Computed values

crystal; symmetry; case; method; remark; result
HCHO* dissociation to CH₂* and O* on Ru(0001) with 1.9 preadsorbed methylcyclopentadienyl groups per nm²; -; 1.59 nm² surface supercell; rev-vdW-DF2; this method missed its lab check on clean surfaces' barriers; "barrier height from the adsorbed reactant to the transition state 0.83 eV; E_a of the reverse step, with the products adsorbed apart as the reference 1.83 eV"
gas-phase abstraction (η6-ethylbenzene)(η4-1,3-butadiene)ruthenium + O → Ru(cyclo[C(CH₂CH₂)CHCHCHCHCH])(CH₂CHCHCH₂) + OH; -; PhEt: ethylbenzene; transition-state theory with Eckart tunneling on r2SCAN-D4//ωB97X-D3(BJ) (ωB97X-V for some structures); "not checked against measurements; in ωB97M-V at 300 °C it's limited by collisions, so only an upper bound; overstated, as the saddle lies below the reactants; the pair may be trapped as a complex"; "log10 of the bimolecular rate constant in cm³/(molecule·s) at 100 °C (high-pressure limit) -9.2; log10 of the bimolecular rate constant in cm³/(molecule·s) at 200 °C (high-pressure limit) -9.2; log10 of the bimolecular rate constant in cm³/(molecule·s) at 300 °C (high-pressure limit) -9.2; log10 of the bimolecular rate constant in cm³/(molecule·s) at 400 °C (high-pressure limit) -9.1"
silanol-terminated SiO₂ (α-cristobalite, (101) face) with 4.9 single ≡Si–OH sites per nm²; -; "surface O atom (bonded to Si, and to Ga of the adsorbate; 0.3 Å below the adsorbate-free surface's top heavy atom) beside the adsorbed product of the step O-Ga(NMe2)2* + H → O-Ga(NMe2)(NMeCH2)* + H2 (earlier: Ga(NMe2)3 monomer binds at O-H and loses NMe2 as HNMe2), areal coverage of 0.61 per square nanometer"; r2SCAN+rVV10; the product may have lower forms; "internuclear distance of the oxygen-silicon bond 1.59 Å; O(surface)-Ga(adsorbate) bond distance 1.80 Å"
hydroxylated anatase TiO₂(001) surface (4.7 terminal OH/nm²); -; "O atom (bonded to C and Si, and to Ti of the surface; one of 2 alike) of intact adsorbed Si(nPr)(OMe)3, areal coverage of 0.78 per square nanometer"; PBEsol ΔSCF on r2SCAN+rVV10 geometries; "not checked against measurements; the real surface's full reconstruction is left out"; core-level O 1s binding-energy shift (relative to O bonded to C and Si in gaseous Si(nPr)(OMe)3) -0.24 eV
the gas-phase ligand exchange RuH2(O)F2 + AlH3 → RuH3(O)F + AlH2F; -; -; PBE0-D3(BJ)//ωB97X-D3(BJ); "not checked against measurements; a species has a lower, rearranged form"; H(products) − H(reactants) at 298 K -215.6 kJ/mol
wurtzite GaN; P63mc; B on Ga's site next to interstitial Be, charge +2, Cs symmetry, local vibrational mode: the 9th highest of 13, in a phonon gap; DFT (r2SCAN); its lab check passed, but had no case like this; "Δω_harm (¹¹B→¹⁰B at defect B) 0.5 cm-1; Δω_harm (¹⁴N → ¹⁵N at an N site 1.64 Å from the defect Be) -4.2 cm-1"
CuAu-I ordered InGaAs2; P-4m2; Cr on Ga's site, net spin 3 μB at charge 0 and 4 μB at charge -1; DD-r2SCAN; -; "offset ΔQ of the potential energy curve minima for charge states 0 and -1 2.88 amu^½ Å; maximum displacement of any atom between the q = 0 and q = -1 geometries 0.13 Å"
hydroxylated rutile SnO2(110), with 4.7 terminal OH and 4.7 bridging OH per nm²; -; ordered monolayer of the silanetriol C18H40O3Si (O-H* + R-Si(OH)3 → O-Si(OH)2R* + H2O, R = octadecyl); r2SCAN+rVV10 on rev-vdW-DF2 geometries; "not checked against measurements; sensitive to the slab's thickness; the silanes aren't cross-linked; a small difference, which magnifies errors"; differential reaction energy per molecule from 3.11 to 4.66 molecules/nm² (negative = favorable) -1.3 eV
OH-terminated m-HfO₂(001) (7.6 bridging OH nm⁻²); -; "surface O atom (bonded to H and 2 Hf, and to Hf of the adsorbate; 0.1 Å above the adsorbate-free surface's top heavy atom) beside intact adsorbed HfCl4, areal coverage of 0.95 per square nanometer"; r2SCAN ΔSCF on r2SCAN+rVV10 geometries; "its lab check passed, but had no case like this; partly dissociated, with a bond stretched by over 18%"; "binding energy E_b of the oxygen 1s level with respect to the vacuum level of the surface without adsorbates (calibrated to one measured line) 537.27 eV; ΔBE(O 1s) vs. the substrate peak 1.97 eV; O 1s core-level shift excluding final-state screening, relative to the same line of the substrate 1.01 eV; final-state (screening) contribution to the O 1s binding energy shift from the substrate line 0.96 eV"
a-InGaZnO (In:Ga:Zn = 3:1:1); -; "O atom (of a hydroxyl; neighbours In at 2.21 Å (which has 6 O), In at 2.23 Å (6 O), In at 2.29 Å (6 O); H at 0.972 Å; 0.97 Å from the defect) at interstitial H (charge +1; as a hydroxyl; nearest metals In at 2.6 Å, In at 2.6 Å, In at 2.6 Å, Ga at 2.7 Å and In at 2.8 Å)"; LAK ΔSCF on r2SCAN geometries; "a learned potential made the glass; includes a lasting rearrangement of the glass; without the cell's charged background, about 0.2 eV higher per unit of positive charge"; O 1s XPS binding energy shift vs. the mean over O atoms in the defect-free film 1.89 eV
isolated Na atom on TiN(111) capped with a complete layer of O on the lattice sites of the next N layer; -; -; transition-state theory on RPBE with r2SCAN+rVV10's prefactor; "the same calculation in r2SCAN+rVV10 missed its lab check on barriers; an idealized termination; only a scale, as the barrier is under 3 kT"; "hopping rate per path in the easiest direction at 250 °C 2.4e+11 s⁻¹; hopping rate per path in the easiest direction at 400 °C 4.4e+11 s⁻¹"
first transition state in the aqueous cleavage of the In-O bond of In(OH)2(H2O)-OZn(OH)(H2O)2 (a cluster model of an oxide of In, Ga, Zn or Sn, such as IGZO or ITO) by F⁻; -; "3 further explicit waters, etchant at 1 mol/L, a path on which the metal first binds the new group; at this point: In-F forms"; B3LYP-D4/C-PCM; -; "abs(ν_imag) 81 cm-1; internuclear distance of the nascent In–F bond 2.736 Å; angle θ between the incipient bond and the bond to the leaving group (LG) 93 °"
α-AlF3(01-12) at its fivefold site; -; "ligand transfer F* + SiCl4 → Cl* + SiFCl3, which hands Cl to a top Al atom (originally bonded to 5 F; already with 1 Cl in place of as many F), 1.92 nm² cell"; ωB97M-V//r2SCAN+rVV10; "not checked against measurements; other bonds change too"; energy change from the separated reactants to the products as adsorbed, desorption not included -0.37 eV
a-In-Zn-O (cation ratio In:Zn = 1:2); -; Zn atom (bonded to 4 O at 1.96 to 2.02 Å), non-defective cell, melt-quench realization 6; DFT (r2SCAN); "such values missed their lab check; a learned potential made the glass"; "⁶⁷Zn quadrupolar coupling constant C_Q 27.5 MHz; electric field gradient asymmetry parameter 0.32"
dissociation of adsorbed HCOOH into adsorbed HCOO and H on Ir(111) with 1.9 preadsorbed Cp ligands per nm²; -; 1.61 nm² surface supercell; r2SCAN+rVV10//rev-vdW-DF2; "the same calculation in rev-vdW-DF2 missed its lab check on clean surfaces' barriers; the layer has a lower arrangement that the search missed; the clean surface's cell may differ in width"; transition-state energy relative to that on the clean surface, both referenced to the gas phase -0.09 eV
cubic Al (aluminum); Fm3̄m, no. 225; randomly distributed substitutional Br on Al sites, concentration of 2.9 per 100 host sites; r2SCAN on PBEsol geometries; many defects may have changed form on relaxing; density of states at the Fermi level 0.38 states/(eV atom)
α-germanium; -; phosphorus interstitial, defect charge of -1; DFT (PBEsol); "rough, as its electronic state depends on the k-points; the host's gap nearly or wholly closes in this functional; rough, as an atom is too loosely held to be harmonic; sensitive to a small gap between the defect's levels"; "P–Ge stretching force constant for the 2 nearest Ge neighbors 9.9 eV/Å²; spring constant for stretching between phosphorus and the 3rd to 4th closest germanium atoms 1.4 eV/Å²; P–Ge stretching force constant for the 5th to 6th nearest Ge atoms 0.9 eV/Å²"
CHCHCCHCH(ads) → CHCHCCHC(ads) + H(ads) on Al/Cu-terminated η2-CuAl(001) in the b < c < a axis setting; -; -; r2SCAN+rVV10//rev-vdW-DF2; the same calculation in rev-vdW-DF2 missed its lab check; barrier height from the adsorbed reactant to the transition state 2.04 eV
reaction Co(acac)3* → Co(CH3C(O)CHC(CH2)O)(acac)2* + H* on Si-terminated CoSi2(111) precovered with 6.1 H per nm²; -; 1.49 nm² cell, acac: acetylacetonate; r2SCAN+rVV10//rev-vdW-DF2; "the same calculation in rev-vdW-DF2 missed its lab check on clean surfaces' barriers; any barrier to entering the layer is left out"; saddle-point energy with respect to the gaseous reactant -0.05 eV
cubic boron arsenide; F4̄3m, no. 216; migration of the tantalum interstitial, path: the lowest for long-range travel, charge 0; DFT (r2SCAN); not checked against measurements; migration energy ΔE_m 3.16 eV
interstitial Ge near the interface of HfO2/SiO2 on Si0.75Ge0.25(001) strained to Si; -; 1.4 Å into the amorphous SiO2 from interface 4, the lower (001) face of Si0.75Ge0.25 against SiO2, bonded to 3 O at charge +2, bonded to 1 H + 1 O + 2 Si at charge 0; hybrid DFT (HSE06); "one site in one model; one charge is only metastable; the defect moves or rebonds away from this site; not converged with the cell's size; this method missed its lab check"; "defect transition level (+2/0) above E_V of Si₀.₇₅Ge₀.₂₅ -0.94 eV; trap depth below the Si₀.₇₅Ge₀.₂₅ conduction band edge, +2/0 transition 1.86 eV; thermodynamic transition level ε(+2/0) relative to the valence band maximum of amorphous HfO₂ 2.56 eV; E_C − E_t (+2/0, a-HfO₂) 2.99 eV; thermodynamic transition level ε(+2/0) relative to the valence band maximum of amorphous SiO₂ 3.15 eV; E_C − E_t (+2/0, a-SiO₂) 4.32 eV"
atomic I adsorbed on Si-terminated Mo3Si(110) precovered with 17.7 Mo per nm²; -; 1.35 nm² cell; rev-vdW-DF2; -; "adsorbate net charge from Bader charge analysis -0.45 e; Δφ on adsorption 0.10 eV; highest harmonic wavenumber of the adsorbate 127 cm-1"
reaction AlH3(N(CH3)3)* → AlH2(N(CH3)3)* + H* on Al/Rh-terminated RhAl(110) precovered with 5.9 Cl per nm²; -; 1.01 nm² surface supercell; harmonic transition-state theory on optB88-vdW//rev-vdW-DF2; "the same calculation in rev-vdW-DF2 missed its lab check on clean surfaces' barriers; the layer rearranges into a higher form than its reference, and a lower one may exist; may be too fast, as any rise to the separated fragments isn't counted"; "lg(k_fwd/s⁻¹) at 200 °C 11.7; lg(k_fwd/s⁻¹) at 300 °C 12.0; lg(k_fwd/s⁻¹) at 400 °C 12.2; log10 of the reactive sticking probability at 300 °C, assuming no blocking by the layer 0.0"
Sn-doped polar orthorhombic Hf₀.₅Zr₀.₅O₂ (Pca2₁) with Sn on 6.25% of cation sites; -; on a (001) polar-phase template at -2% epitaxial strain, in its own energetically favored orientation, one Hf₁₅Zr₁₅Sn₂O₆₄ quasirandom configuration; HSE06 on r2SCAN+rVV10 geometries; not checked against measurements; calculated energy band gap (counting any defect levels) 5.45 eV